Simulation summary

Within HSEsol, C14H12N2O4 (space group P-1) is found to have a theoretical minimum direct band gap of 4.003 eV.